compound	symmetry	case	functional	remark	result
Li2Mg2BiAs (lithium magnesium bismuth arsenide)	#115	-	GGA-PBEsol	-	shear modulus (Hill average) 28.83 GPa; Young's modulus (Hill average) 69.93 GPa; elastic constant C11 81.09 GPa; elastic constant C12 16.49 GPa
CuPtSb	F-43m	-	r²SCAN	-	density of states within about 0.2 eV of the Fermi level 0.438 states/eV per atom; mean Fermi velocity 9.316 10⁵ m/s
intermetallic CaSc4Pd5	#123	-	HSE	-	computed band gap 0.0 eV
SrRhPF	#129	point defect Sb_P, 1 of 8 replaced	r2SCAN+SOC	-	density of states within about 0.4 eV of the Fermi level 0.398 states/eV per atom
intermetallic MoRu3Al2	#123	point defect Ni_Al, 1 of 8 replaced	r2SCAN+rVV10	-	density of states within about 0.4 eV of the Fermi level 0.682 states/eV per atom
Ba3IrO6 (barium iridium oxide)	#12	-	r²SCAN	-	largest spin moment on one atom 1.652 μB
BaCuSi (barium copper silicide)	#198	-	HISS	-	density of states within about 0.4 eV of the Fermi level 0.460 states/eV per atom
Ca2Pt4ZnSn3	C222	Cd substituting for Sn (4-fold site), 1 in 9	GGA-PBEsol	doubtful: the cells may differ in a second way, such as a distortion that only some of them made, so their differences needn't come from the stated change	change in volume per atom -1.162 %
Nb6VPd	I4/mmm	(100) surface, 6.9 Å film	SG4	-	work function 4.4 eV
ordered Mg0.5Zn0.5Se	#31	(100) facet, 6.1-Å-thick slab	vdW-DF-cx	-	surface energy 0.6 J/m²
MgBi2Te4 (magnesium bismuth telluride)	#166	two-dimensional (2D) nanosheet, layer count 1	rev-vdW-DF2	-	electron affinity 4.3 eV
intermetallic Co5CuAl6	#65	(010) facet, 18.2-Å-thick slab	vdW-DF2	-	magnetic moment 0.0 μB per atom
BiSb5SeTe8	#1	neutral point defect Va_Te (site 3 of 8), 30-site supercell, all Δμ = 0 relative to the elemental phases	SCAN+rVV10	doubtful: it includes the strain energy of another functional's geometry	formation energy 1.8 eV
H3Sn2PCO3Cl2	#2	point defect As_P, 1 of 4 replaced	LDA	doubtful: it includes the strain energy of another functional's geometry	substitution energy 3.4 eV
intermetallic BaNi2Cu3	#63	point defect Mn_Ni, 1 of 8 replaced	vdW-DF-cx	doubtful: it includes the strain energy of another functional's geometry	substitution energy 0.5 eV
intermetallic MnNi2	#141	-	MACE-MPA-0 (machine-learned potential)	-	shear modulus (Hill average) 86.77 GPa; Young's modulus (Hill average) 220.6 GPa; elastic constant C11 250.2 GPa; elastic constant C12 142.2 GPa; elastic constant C13 118.2 GPa; elastic constant C33 202.3 GPa
BSF	Amm2	neutral S vacancy, 24-atom cell, from the pure elements	rVV10	doubtful: the cell, or its vacuum, may be too small for this result	formation energy 3.8 eV
Ag2GaAl4	R-3m	Pb substituting for Ag, 1 in 8	GGA-PBEsol	-	substitution energy 1.5 eV
intermetallic TaCo3	#194	(0001) facet, 6.2-Å-thick slab	EAM (force field)	-	surface energy 2.0 J/m²
La6GeTe5	#12	-	r²SCAN	-	density of states within about 0.4 eV of the Fermi level 0.549 states/eV per atom
Rb3RhF6	P-1	neutral Rb vacancy (6-fold site), 30-atom cell	GGA-PBEsol	-	computed widest gap near the Fermi level 2.207 eV; computed gap between filled and empty levels 0.000 eV
intermetallic Pd7Au	#225	-	LDA (VWN)	-	density of states within about 0.4 eV of the Fermi level 1.617 states/eV per atom
Sc2GeO5	C2/c	-	HSE	-	computed widest gap near the Fermi level 6.208 eV; computed gap between filled and empty levels 6.208 eV
Bi2CuO4	I4/mmm	(100) surface, 5.9 Å film	HISS	doubtful: it includes the strain energy of another functional's geometry	surface energy 0.8 J/m²